First-principles data

[r²SCAN] Sc8As3Te4S (space group R-3m, #166), neutral vacancy on the Sc sublattice (next to 3 As and 3 Te), supercell size: 32 atoms: average outward breathing displacement of the defect's nearest neighbours = -0.017 Å, greatest distance moved by any host atom = 0.107 Å